Computed values

formula & system & method & remark & result \\
\hline
CCO* → C2* + O* on Ru(10$\bar{1}$1) & - & harmonic transition-state theory on rev-vdW-DF2 & this method missed its lab check on barriers & 200 °C forward rate constant, log10(k/s⁻¹) -3.1; 300 °C forward rate constant, log10(k/s⁻¹) -0.5; 400 °C forward rate constant, log10(k/s⁻¹) 1.4; log10 of the backward rate constant in site⁻¹ s⁻¹ at 300 °C and unit coverages -1.5 \\
reaction cyclo[C(CHC)CHCHCHCH]* → CHCHCHC(CH)CHC* on Rh(111) precovered with 4.0 CO per nm² & surface cell area 1.01 nm² & harmonic transition-state theory on optB88-vdW//rev-vdW-DF2 & the same calculation in rev-vdW-DF2 missed its lab check on clean surfaces' barriers & 200 °C forward rate constant, log10(k/s⁻¹) 0.2; 300 °C forward rate constant, log10(k/s⁻¹) 2.4; 400 °C forward rate constant, log10(k/s⁻¹) 4.0; log10 of the reverse rate constant in s⁻¹ at 300 °C 8.7 \\
Mo(NH)Br$_{2}$* dissociation to MoBr$_{2}$* + NH* on β-Mo$_{2}$N(001) (Mo/N termination) & - & harmonic transition-state theory on RPBE//rev-vdW-DF2 & the saddle has no imaginary mode on a rigid slab & 200 °C forward rate constant, log10(k/s⁻¹) 4.9; 300 °C forward rate constant, log10(k/s⁻¹) 6.4; 400 °C forward rate constant, log10(k/s⁻¹) 7.5; log10 of the backward rate constant in site⁻¹ s⁻¹ at 300 °C and unit coverages 3.9 \\
BHI* → BH* + I* on Mo(110) & - & harmonic transition-state theory on rev-vdW-DF2 & this method missed its lab check on barriers; no saddle, as the path falls straight to the products & 200 °C forward rate constant, log10(k/s⁻¹) 12.2; 300 °C forward rate constant, log10(k/s⁻¹) 12.2; 400 °C forward rate constant, log10(k/s⁻¹) 12.2; log10 of the backward rate constant in site⁻¹ s⁻¹ at 300 °C and unit coverages 3.3 \\